{"formula": "TiVS4", "sg": "P2/m", "case": "on the lattice of HfVS4", "xc": "DFT-LDA", "magnetic moment per atom [μB per atom]": 0.17}
{"formula": "MnS2", "sg": "R-3m", "case": "+3.6% biaxial strain in the (0001) plane", "xc": "optB88-vdW", "magnetic moment per atom [μB per atom]": 1.00}
{"formula": "Sc-Ir-Co compound Sc2IrCo", "sg": "Fm-3m", "xc": "HISS", "magnetic moment per atom [μB per atom]": 0.05}
{"formula": "W3TiC4", "sg": "P-6m2", "xc": "DFT (PBEsol)", "remark": "doubtful: two programs disagree under PBEsol", "magnetic moment per atom [μB per atom]": 0.07}